Formula	Space group	System	Theory	Frequency below which heat is carried (50%) [cm-1]	Frequency below which heat is carried (90%) [cm-1]
ZrVSi₂O₇	C2, No. 5	300 K	r2SCAN+U	72	224
ScAl₂CON	R3̄m, No. 166	300 K	r²SCAN	111	331
α-SnSe	-	300 K	r2SCAN+rVV10	39	129
orthorhombic Fe₃B	Pnma, No. 62	600 K	r²SCAN	96	209
K3VS4	Pnma	at 300 K	r2SCAN+rVV10	41	113
HgBeS₂	I4̄2d, No. 122	300 K	r²SCAN	37	193
Sr₂Zn₂Sb₂O	P6₃/mmc, No. 194	300 K	r²SCAN	57	114
BSe	R3̄m, No. 166	300 K	r2SCAN+rVV10	112	196
chalcopyrite CdGeP2	I-42d	at 600 K	r²SCAN	38	97
G-phase MnAl₁₂	-	300 K	r²SCAN	108	262
Ag5MgSbO6	P-31c	at 300 K	r²SCAN	66	286
Ba3HfZr2O9	P-3m1	at 300 K	r²SCAN	100	291